Simulation summary

With DFT-r2SCAN, we obtain for SrCaPt8B2 [P6/mmm] a σ_abs/V for a small spherical nanoparticle in water at λ = 400–700 nm of 16 μm²/μm³ and a σ_abs/V for a small spherical nanoparticle in water at λ = 700–1350 nm of 4.8 μm²/μm³.
Calculations on FeCrV₂ [P4/mmm, tetragonal] with DFT-r2SCAN yield a σ_abs/V for a small spherical nanoparticle in water at λ = 400–700 nm of 8.7 μm²/μm³ and a σ_abs/V for a small spherical nanoparticle in water at λ = 700–1350 nm of 4.6 μm²/μm³.
Calculations on antifluorite Rh₂P with DFT-r2SCAN yield a σ_abs/V for a small spherical nanoparticle in water at λ = 400–700 nm of 20 μm²/μm³ and a σ_abs/V for a small spherical nanoparticle in water at λ = 700–1350 nm of 7.5 μm²/μm³.
With r2SCAN+rVV10, we obtain for La₆Sb₃AsS₂ [C2/m, monoclinic] a σ_abs/V for a small spherical nanoparticle in water at λ = 400–700 nm of 12 μm²/μm³ and a σ_abs/V for a small spherical nanoparticle in water at λ = 700–1350 nm of 7.6 μm²/μm³.